Crystal & Space group & Theory & Lowest optical phonon at the zone centre (negative if imaginary) [cm⁻¹] \\
\hline
Pd1 Pt2 Rh1 & P4/mmm & PET-OMat-S (machine-learned potential) & 79.00 \\